Calculated properties

compound & space group & experiment & functional & remark & result \\
\hline
Y₄Sb₃Te & #47 & - & r²SCAN+rVV10 & - & worst-axis ρ_0λ 30.7 ×10⁻¹⁶ Ω m² \\
SrMg2Pt3 & P6/mmm & - & r2SCAN & - & per-atom electron population of the occupied Pt(5d) states 9.4; occupied Pt 5d band centre relative to E_F -3.09 eV \\
PbPdSi(P₂O₇)₂ & #11 & - & r2SCAN & - & electron band mass 14.00 mₑ \\
BaAgBSe₃ & #12 & - & r²SCAN+rVV10 shifted to the HSE06 gap & - & calculated energy difference ΔE (absorption onset minus band gap) 0.05 eV; direct absorption onset at α = 10 μm⁻¹ 3.07 eV; direct optical absorption coefficient α at λ = 589 nm 5.5 per μm; theoretical maximum power conversion efficiency of a 0.5 μm thick solar cell from direct absorption 24.7 % \\
Y₄BiPSe₂ & #10 & - & r²SCAN+rVV10 & - & wavelength of the reflectance dip 740 nm; reflectivity at the dip 22 % \\
CaTb₂Te₄ & #10 & - & HSE06 & 4f levels left out & calculated E_gap 1.14 eV \\
Ag₂CdSnSeS₃ & #8 & - & r²SCAN+rVV10 & - & mean net atomic charge of Ag from Bader analysis 0.40 e; mean net atomic charge of Cd from Bader analysis 0.91 e; mean net atomic charge of Sn from Bader analysis 1.51 e; mean net atomic charge of Se from Bader analysis -0.70 e; mean net atomic charge of S from Bader analysis -0.84 e \\
SrCoTeO6 & C2 & - & r²SCAN+U & - & mean Sr Bader volume 17.6 Å³; mean Co Bader volume 6.7 Å³; mean Te Bader volume 8.6 Å³; mean O Bader volume 14.4 Å³ \\
Sc₃AgC & #167 & - & r2SCAN & - & mean Sc Bader volume 12.0 Å³; mean Ag Bader volume 36.8 Å³; mean C Bader volume 18.5 Å³ \\
Sb2(HPO3)3 & P-1 & density 3.33 g/cm³ (triclinic, single crystal) & r2SCAN & - & E_hull 48 meV/atom; cohesive energy E_c 4.42 eV per atom; ρ 3.31 g/cm³; ΔE_f with SOC -1.605 eV per atom \\
Rb3CrCl6 & R-3c & - & r²SCAN+U+rVV10 & - & 300 K effective density of valence-band states N_V 6.8e+20 per cm³; splitting between the top valence band and the next same-spin band 0.00 eV; energy distance to the opposite-spin VBM 0.06 eV \\
C22H24N2NiO8 & P-1 & - & HSE06 & - & calculated E_gap 3.03 eV \\
Cs₃Rb₃Zn₂O₅ & #8 & - & r2SCAN & - & Zn–O nearest-neighbor distance 1.88 angstrom; Rb–O nearest-neighbor distance 2.71 angstrom; Cs–O nearest-neighbor distance 3.00 angstrom \\
K₃Hg₄F₁₂ & #204 & - & r2SCAN & - & Drude plasma frequency 1.84 eV; rms band velocity at the Fermi level 2.79 ×10⁵ m/s; interconnect figure of merit ρλ 40.8 ×10⁻¹⁶ Ω m² \\
Y₂RhSbO₇ & #74 & - & r2SCAN & - & mean net atomic charge of Y from Bader analysis 2.27 e; mean net atomic charge of Rh from Bader analysis 1.39 e; mean net atomic charge of Sb from Bader analysis 3.05 e; mean net atomic charge of O from Bader analysis -1.28 e \\
NbNi₂TeSe₂ & #11 & - & r²SCAN+rVV10 & - & R(450 nm) 45 %; R(550 nm) 41 %; R(633 nm) 43 %; R(650 nm) 44 % \\
MgRhTeO₆ & #163 & - & r2SCAN & - & local magnetic moment on Rh 0.45 Bohr magnetons; local magnetic moment on O 0.07 Bohr magnetons \\
BiRhTiO₆ & #149 & - & r2SCAN & - & magnitude of C_Q(O) 5.92 MHz; frequency of the uppermost O NQR line 1.59 MHz \\
Rb₅Ce₂F₁₂ & #12 & - & r²SCAN+U & - & Ce–F nearest-neighbor distance 2.26 angstrom; Rb–F nearest-neighbor distance 2.71 angstrom \\
PmO(OH) & #11 & - & HSE06 & 4f levels left out & calculated minimum direct band gap 5.54 eV \\
C22H26Cd2N8O18 & P-1 & - & r²SCAN+rVV10 & - & electron density-of-states effective mass 7.8 mₑ; N_C (300 K) 5.5e+20 per cm³; ΔE to next CB 0.30 eV; m_h 20 mₑ; valence-band density-of-states effective mass 11 mₑ; 300 K effective density of valence-band states N_V 9.2e+20 per cm³ \\
BaTi6O12 & P-1 & - & r²SCAN+U shifted to the HSE06 gap & - & calculated energy difference ΔE (absorption onset minus band gap) 0.11 eV; direct absorption onset at α = 10 μm⁻¹ 1.61 eV; theoretical maximum power conversion efficiency of a 0.5 μm thick solar cell from direct absorption 29.0 % \\
Mg4AuGa & P4/mmm & - & r2SCAN & - & interband contribution to ε_2 at 0.5 eV 70; interband contribution to ε_2 at 0.75 eV 59; interband contribution to ε_2 at 1 eV 45; interband contribution to ε_2 at 1.25 eV 24; interband contribution to ε_2 at 1.5 eV 14; interband contribution to ε_2 at 2 eV 7.7 \\
ScZr₂Co₉ & #166 & - & r2SCAN & - & V/N 13.4 A^3/atom \\
Ca₈PtAg₂ & #8 & - & r2SCAN & - & DOS at E_F with SOC 0.69 per eV per atom \\
YMn₃Si₂ & #191 & - & r2SCAN & - & largest local spin moment inside an integration sphere 3.08 Bohr magnetons \\
VP₄ & #15 & - & HSE06 & - & calculated E_gap 1.03 eV \\
Li₆CeU₂N₆ & #147 & - & r2SCAN & - & magnetic moment per atom 0.27 μ_B/atom \\
BaZn₂Al & #63 & - & r2SCAN & - & heat of formation -0.23 eV per atom \\
Ba2MgGa2 & C2/m & - & r2SCAN & - & ħω_p (intraband, unscreened) 2.14 eV; minimum unscreened ħω_p over polarizations 1.80 eV; ħω of the lowest plasmon 9.95 eV; solar absorptance α_s (opaque) 48 %; light transmittance τ_v of a 10 nm layer 27 %; bandwidth of hyperbolic dispersion 0.00 eV \\
Ir₅Zn₂GaB₂ & #127 & - & r2SCAN & - & worst-axis ρ_0λ 25.9 ×10⁻¹⁶ Ω m² \\
Ge₃N₄ & #159 & - & r2SCAN & - & mean net atomic charge of Ge from Bader analysis 2.20 e; mean net atomic charge of N from Bader analysis -1.65 e \\